With binary-encounter-Bethe (BEB) theory on G0W0 levels//ωB97X-D3(BJ), we obtain for gaseous TaO(OH) (name: hydroxooxotantalum) (remark: not checked against measurements; spin-contaminated) a total electron-impact ionization cross section at 50 eV of 8.54 Å², a total electron-impact ionization cross section at 70 eV of 8.98 Å², a total electron-impact ionization cross section at 100 eV of 8.79 Å², a total electron-impact ionization cross section at 200 eV of 7.15 Å², a total electron-impact ionization cross section at 500 eV of 4.32 Å² and a total electron-impact ionization cross section at 1000 eV of 2.65 Å². With r²SCAN on r²SCAN+rVV10 geometries, we obtain for an O atom (in C3H9OSi; bonded to C and Si; accepting an H bond from O) of the adsorbed product of the step O-H* + SiHMe(OEt)2 → O-SiHMe(OEt)* + EtOH on a-SiO$_2$ functionalized with OH at 4.1 groups/nm² (areal coverage of 0.69 per square nanometer) (remark: one small patch, and a learned potential made the glass; the surface is metastable, as it has a lower form; the product may have lower forms) a Bader charge of O (ground state) of -1.39 e, a Bader charge of O (with the core hole, counting its charge) of -0.79 e and an adsorbate's gain of Bader electrons with the core hole (which overstates the charge transfer) of 0.11.